r2SCAN meta-GGA run on In3Au2PtY2Gd (Amm2) finished: field gradient Vzz (Gd) = -3.72 ×10²¹ V/m², field gradient's asymmetry (Gd) = 0.75, quadrupole coupling size (Gd) = 114 MHz, highest NQR line (Gd) = 62.1 MHz, field gradient Vzz (Y) = -2.01 ×10²¹ V/m², field gradient's asymmetry (Y) = 0.42